{"formula": "Br-covered Ag(111) at a coverage of 13.9 Br atoms/nm², starting from the clean surface", "case": "reaction 1/2 Br2(g) → Br(surface), 0.86 nm² supercell", "xc": "rev-vdW-DF2//r²SCAN+rVV10", "remark": "r2SCAN+rVV10 missed its lab check; a rebuilt layer, which a real surface needn't reach", "average reaction energy from zero to this coverage [eV]": -1.09, "mean reaction energy between 10.4 nm⁻² and this coverage [eV]": -0.84}
{"formula": "bare Ta(110) surface", "case": "ordered monolayer of the carboxylic acid C8H8O2 (R-COOH → RCOO* + ½ H2, R = benzyl), 5.21 × 10¹⁴ molecules/cm², 2 per cell", "xc": "r²SCAN+rVV10 on rev-vdW-DF2 geometries", "remark": "not checked against measurements; a carboxylate has bent over, and binds through its carbon too", "reaction energy per molecule relative to the uncoated surface and gas-phase molecules (negative = favorable) [eV]": -3.62}